clean Si(001)-2×1 with one As atom just underneath the site, reaction BH3(g) → BH2* + H* (dissociative adsorption) at the two atoms of one dimer (bare Si and bare Si), cell cross-section 2.36 nm² parallel to the surface | HSE06-D3(BJ)//r2SCAN+rVV10 (remark: not checked against measurements; its electronic state is in doubt) | adsorption energy before reaction (negative if bound) -2.04 eV | reaction energy (from the separated reactants to the product) -1.83 eV